Simulation summary

1. N + Rb system (two neutral atoms in free space), lowest electronic state found, spin-unrestricted: scalar-relativistic r2SCAN spin-squared expectation value ⟨S²⟩ at 1.6 Å 0.00, spin-squared expectation value ⟨S²⟩ at 1.8 Å 2.01, spin-squared expectation value ⟨S²⟩ at 2 Å 2.01, spin-squared expectation value ⟨S²⟩ at 2.2 Å 2.02
2. free-standing rutile (P42/mnm) SnO2(100) slab with 6 cation layers, at -2% biaxial strain, bare: r2SCAN+rVV10 (remark: not checked against measurements) interlayer spacing between cation layers 1 and 2 (numbered from the surface, averaged over both faces) 2.453 Å, interlayer spacing between cation layers 2 and 3 (numbered from the surface, averaged over both faces) 2.440 Å, interlayer spacing between cation layers 3 and 4 (numbered from the surface, averaged over both faces) 2.441 Å
3. monoclinic HfO2 (P2_1/c, monoclinic), defect pair of a Sn-for-Hf substitution and H in an interstitial position (Sn_{Hf}–H_{i}), charge -1: DFT (r2SCAN) q_Bader(O) averaged over 2 atoms 2.9 Å from the defect center -1.33 e, Bader partial charge q on one oxygen atom lying 3.4 Å from the defect center -1.35 e, q_Bader(O) averaged over 2 atoms 3.6 Å from the defect center -1.31 e, Bader partial charge q on one hafnium atom lying 3.8 Å from the defect center 2.59 e, Bader partial charge q on one oxygen atom lying 3.9 Å from the defect center -1.29 e, Bader partial charge q on one oxygen atom lying 4.1 Å from the defect center -1.28 e
4. amorphous gallium zinc oxide with an atomic Ga:Zn ratio of 2:1, O atom (bonded to 3 Ga; 3.23 Å from the defect) at interstitial H (charge -1; as H on metal; nearest metals Ga at 1.6 Å, Zn at 1.8 Å, Ga at 2.9 Å, Ga at 3.2 Å and Zn at 3.2 Å): DFT (r2SCAN) (remark: not checked against measurements; a learned potential made the glass; usually not the lowest form at this charge; includes a lasting rearrangement of the glass; without the cell's charged background, about 0.2 eV higher per unit of positive charge; with the core hole its sign may differ) initial-state oxygen 1s core-electron binding energy minus its mean value in the film without defects 0.78 eV, defect-induced initial-state shift in the O 1s binding energy of the same atom -0.15 eV
5. TiO2 (rutile phase, 8-f.u. supercell, 2 Ti replaced with Si), one quasi-random cell, stress-free, space group Cm: HSE06 on r2SCAN+rVV10 geometries (remark: not checked against measurements) calculated energy band gap 3.50 eV
6. the reaction CH2C* → CHC* + H* on Si-terminated hexagonal MoSi2(10-11): harmonic transition-state theory on RPBE//rev-vdW-DF2 lg(k_fwd/s⁻¹) at 200 °C -2.1, lg(k_fwd/s⁻¹) at 300 °C 0.5, lg(k_fwd/s⁻¹) at 400 °C 2.4, log10 kb (s⁻¹ per site, unit coverages) at 300 °C 1.4
7. anatase TiO2 with 1 N for O and 1 F for O in 8 formula units, lowest arrangement found, stress-free, space group Cmm2, the ideal anatase cell's axes a ≤ b: r2SCAN+rVV10 (remark: this method missed its lab check) frequency of the soft mode polarized along a 262 1/cm, frequency of the soft mode polarized along b 145 1/cm, soft-mode frequency along the c axis 291 1/cm, relative contribution of the soft mode to the lattice dielectric constant along a 0.59, soft-mode fraction of the ionic dielectric constant along b 0.16, ratio of the soft-mode dielectric strength to the ionic permittivity along c 0.11
8. hydroxylated (-111) surface of monoclinic ZrO2 with 4.5 bridging OH groups per nm², O atom (in CHO2; bonded to C, and to Zr of the surface; one of 2 alike) of reacted HCOOH (split into CHO2 (on Zr) and H (on O)), coverage 0.75 per nm²: PBEsol ΔSCF on r2SCAN+rVV10 geometries (remark: not checked against measurements; other products may be lower) O 1s BE shift (reference: O attached to C in HCOOH vapor) -1.79 eV
9. aqueous-phase H2O2 oxidation of the SiHF2-SiH3 cluster model of Si at its Si-Si bond, 3 further explicit waters, etchant at 1 mol/L, multistep oxidation: r2SCAN-D4/SMD//B3LYP-D4 (remark: this method missed its lab check) largest free energy barrier at 25 °C measured from the reactants or any preceding minimum 23.6 kJ mol⁻¹, log10 of the pseudo-first-order Eyring rate constant per bond in s⁻¹ at 25 °C and 1 mol/L etchant 8.7
10. one Sn atom on free-standing pristine monolayer 1T-ZrS2: rev-vdW-DF2 on r2SCAN+rVV10 geometries (remark: not checked against measurements; assumes that the spin changes freely) permeation barrier across the sheet, referenced to the landing site 3.92 eV
11. VN (P-6m2, hexagonal), H bound to the V vacancy: RPBE on rescaled r2SCAN geometries (remark: not checked against measurements) log₁₀(N_vac/N_host) for a trapped H fraction of 0.5 at T = 100 °C -8.5, log₁₀(N_vac/N_host) for a trapped H fraction of 0.5 at T = 400 °C -5.3, log₁₀(N_vac/N_host) for a trapped H fraction of 0.5 at T = 800 °C -3.8
12. a free-standing (100) film of 6 cation layers cut from antipolar orthorhombic (Pbca) Hf0.5Zr0.5O2, indexed on a 10.0 × 5.2 × 5.1 Å cell, Hf and Zr in alternate planes, at +1.5% biaxial strain, bare: HSE06 on r2SCAN+rVV10 geometries (remark: not checked against measurements; the k-mesh can miss a band edge) electron affinity (EA) based on the bulk conduction band edge, averaged over the top and bottom surfaces 3.10 eV
13. InGaZnO4 (P2/m, monoclinic), defect pair of a N-for-O substitution and Zn on the Ga site (NO–ZnGa), Ga and Zn ordered in rows, charge +1, spin 1/2, on the O site with 2 Ga and 2 Zn at a mean 1.99 Å, about Cs symmetry, nucleus: Zn with 4 O at 1.91 to 2.01 Å, part of the defect, 3.16 Å from the atom with the most spin: r2SCAN on HSE06 geometries (remark: this charge is never the stable one) ⁶⁷Zn quadrupolar coupling constant CQ 10.0 MHz, net unpaired spin inside the atomic Voronoi polyhedron 0.000 electrons
14. Si(110) covered by a monolayer of hydrogen (one atom bound to each uppermost Si), B2H6 adsorbed, 1.25 nm² cell, gas at 10 Pa: transition-state theory on HSE06-D3(BJ)//r2SCAN+rVV10 (remark: not checked against measurements) log10 θ_mol,eq (fractional, non-reactive) at 250 °C -8.5
15. V_Ru in a-Ru70Ta30, mean over sites: DFT (r2SCAN) (remark: not checked against measurements; a learned potential made the glass; sites were chosen for an easy hop of the host's atom) ΔE‡ for a neighboring Ru atom hopping into the vacancy 0.48 eV
16. F at an interstitial site of the Σ9(221)[1-10] STGB in RuAl with the CsCl structure, 1.25 solute atoms per nm²: r2SCAN + Landauer transport (remark: this method missed its lab check on pure metals' clean boundaries; may not be converged) solute-induced increase in specific grain boundary resistance 0.2 fΩ m², resistance–area product (RA) 1.05 fΩ m², mean reflection coefficient for electrons 59.2 %, Landauer conductance per unit area 0.5632 ×10¹⁵ S/m²
17. hydroxyl-covered (0001) face of alpha-Al2O3 bearing 15.3 bridged OH groups per square nanometre, Cl atom (in Cl5Si2; bonded to Si; accepting an H bond from O; Cl-Si 2.19 Å; one of 3 alike) of the adsorbed product of the step O-H* + Si2Cl6 → O-Si(SiCl3)Cl2* + HCl (SiCl3 = trichlorosilyl), coverage 0.73 per nm²: HSE06 ΔSCF on r2SCAN+rVV10 geometries (remark: not checked against measurements; the product may have lower forms) Cl 2p3/2 BE shift (reference: Cl attached to Si in Si2Cl6 vapor) -4.06 eV
18. the reaction SiBr2Cl* → SiBrCl* + Br* on Si-terminated tetragonal WSi2(112): rev-vdW-DF2 (remark: this method missed its lab check) energy barrier for the surface reaction from the adsorbed initial state 0.10 eV
19. gas-phase oxidative addition Rh(C2H4)Cp + CH3CH2I → Rh(C2H4)(C2H5)CpI: PW6B95-D3(BJ)//ωB97X-D3(BJ) (remark: the same calculation in ωB97M-V missed its lab check on activation energies; backside and radical paths weren't searched) 298 K activation enthalpy for the singlet channel measured from the separated-reactant asymptote 2.1 kJ mol⁻¹
20. Sr- and Mo-codoped o-ZrO2 (Pca2₁), Sr at 6.25% and Mo at 6.25% of the cation sublattice, stress-free, one quasi-random Zr28Sr2Mo2O64 cell, single domain, axis 1 the long one and 3 along the polarization as counted from fluorite: DFT (r2SCAN) (remark: not checked against measurements; the polar phase is strongly distorted) elastic constant C11 189 GPa, elastic constant C22 277 GPa, elastic constant C33 306 GPa, elastic constant C23 69 GPa, elastic constant C13 32 GPa, elastic constant C12 42 GPa
21. second TS in the Ge-Si bond-breaking reaction of the SiGe model cluster Ge(SiH3)(OH)2-SiH3 with OH⁻(aq), 3 further explicit waters, etchant at 1 mol/L, associative path; at this point: Ge-Si breaks: ωB97M-V/SMD//B3LYP-D4 bond order (Wiberg) of the Ge–Si linkage to the departing fragment 0.16, intrinsic atomic orbital (IAO) charge on the Ge center 1.26 e, leaving Si atom charge (IAO) -0.28 e
22. gas-phase reaction Mo(OEt)4 → Mo(OH)(OEt)3 + C2H4: ωB97M-V//PBE0-D3(BJ) (remark: not checked against measurements) one-step enthalpy of the transition state relative to the reactants at 298 K 259.2 kJ mol⁻¹, GTS − G_reactants at 298 K and 1 bar, single step 256 kJ mol⁻¹, GTS − G_reactants at 500 K and 1 bar, single step 254 kJ mol⁻¹, GTS − G_reactants at 700 K and 1 bar, single step 252 kJ mol⁻¹
23. wurtzite AlN with Be on 8.33% of the cation sites and O on 8.33% of the anion sites, stress-free, one quasi-random Al44Be4N44O4 cell, lowest unconstrained path found for polarization reversal in 48 formula units: r2SCAN+rVV10 volume per cation site (TS) 20.76 Å3, axial ratio c/a of the saddle-point configuration 1.608, calculated energy band gap (at the transition state) 4.33 eV
24. penetration of atomic oxygen into the silicon-terminated (011) surface of IrSi, axes b < a < c, 1.3 O atoms/nm², from its most stable site up to 2.15 Å deep to that 2.15 to 4.3 Å deep: RPBE + harmonic transition-state theory on rescaled rev-vdW-DF2 geometries and vibrations (remark: not checked against measurements) log₁₀(k/s⁻¹) at 200 °C 4.2, log₁₀(k/s⁻¹) at 300 °C 5.8, log₁₀(k/s⁻¹) at 400 °C 6.9
25. quartz-type GeO2, vacant O site (VO), charge +1, spin 1/2, about C1 symmetry, nucleus: O with 2 Ge at 1.74 to 1.77 Å, 1.77 Å from the atom with the most spin, the higher in isotropic coupling's size of 2 such: PBEsol on HSE06 geometries (remark: this charge is never the stable one) ¹⁷O hyperfine coupling (Axx + Ayy + Azz)/3 -106 MHz, ¹⁷O dipolar hyperfine coupling T (A∥ = a_iso + 2T) -12.3 MHz, nuclear quadrupole coupling constant of ¹⁷O -7.79 MHz, net unpaired spin inside the atomic Voronoi polyhedron 0.087 electrons
26. gaseous ZnI2, name: zinc diiodide: binary-encounter-Bethe (BEB) theory on Hartree-Fock orbitals with an ωB97M-V threshold (remark: not checked against measurements) ionization rate constant Kiz for Maxwellian electrons at Te = 2 eV 6.9e-16 m³/s, ionization rate constant Kiz for Maxwellian electrons at Te = 3 eV 5e-15 m³/s, ionization rate constant Kiz for Maxwellian electrons at Te = 5 eV 2.8e-14 m³/s, ionization rate constant Kiz for Maxwellian electrons at Te = 10 eV 1.2e-13 m³/s
27. a single Ru adatom on Cu(111) with W in a quarter of its top layer: DFT-PBEsol (remark: the same calculation in r2SCAN+rVV10 missed its lab check on metal adatoms; the adatom is metastable, as it's lower once it enters or rearranges the surface; the added element's arrangement is assumed) atomic adsorption energy with respect to the isolated atom (negative means binding) -6.339 eV
28. Cu/Pt(111) (single adatom, B step, triangular microfacet): DFT-PBEsol nearest-neighbor Pt distance at the step foot 2.44 Å, QTAIM charge at the foot of the step 0.34 e, size of the Hirshfeld local spin moment at the step foot 0.00 μB
29. second intermediate in the aqueous cleavage of the Si-N bond of Si(NHSiH3)3-NH2 (a cluster model of silicon nitride) by HO2⁻ (keeping its O-O bond), 3 further explicit waters, etchant at 1 mol/L, associative path; at this point: adduct: ωB97M-V/SMD//B3LYP-D4 bond order (Wiberg) of the Si–N linkage to the departing fragment 0.40, intrinsic atomic orbital (IAO) charge on the Si center 1.71 e, leaving N atom charge (IAO) -0.77 e, Wiberg bond index (WBI) for the new Si-O bond 0.55
30. parallel bilayer of HfS2 on H-MoTe2 in AbA CaB stacking, sites lettered from the bottom, anions in capitals, strained to a common lattice: HSE06 on r2SCAN+rVV10 geometries (remark: not checked against measurements) calculated energy band gap 0.19 eV
31. bare tungsten(110), bis(ethylbenzene)molybdenum adsorbed on a full inhibitor layer of 3-hexyne (bound by hexyne → C6H9* + ½ H2; 3.4 per nm²), less one molecule per cell,, 1.48 nm² cell: r2SCAN+rVV10 d_min(H_molecule–H_inhibitor) 2.04 Å, vertical position of the precursor's Mo atom relative to the topmost non-hydrogen atom of the unperturbed layer, positive above 2.1 Å, net QTAIM (Bader) charge of the adsorbed species 0.22 e
32. cubic Y2O3 (Ia-3, cubic), defect pair of an O interstitial and an O interstitial (O_{i}–O_{i}), charge -2: DFT (r2SCAN) Bader partial charge q on one yttrium atom lying 0.8 Å from the defect center 2.20 e, Bader partial charge q on one oxygen atom lying 1.7 Å from the defect center -0.78 e, Bader partial charge q on one oxygen atom lying 1.9 Å from the defect center -1.44 e, Bader partial charge q on one oxygen atom lying 2.5 Å from the defect center -1.44 e, net Bader charge of one oxygen atom located 2.8 Å from the center of the defect, for the lower-valued of 2 kinds of site there -1.40 e, O QTAIM charge (single atom, 2.8 Å from the defect centre, higher-valued of 2 site types there) -0.78 e